## V_O near the interface of an amorphous Al2O3 layer on bixbyite In2O3(001), interface 1, depth 4.0 Å into a-Al2O3, 3 aluminum neighbors
HSE06 results
remark: one site in one model; one charge is only metastable; this method missed its lab check
+1/0 thermodynamic transition level with respect to the VBM of bixbyite In2O3: 3.06 eV
transition level below conduction band of bixbyite In2O3 (+1/0): -0.46 eV
Fermi level above the amorphous Al2O3 VBM at which charge states +1 and 0 have equal formation energy: 3.07 eV
E_C − E_t (+1/0, a-Al2O3): 2.37 eV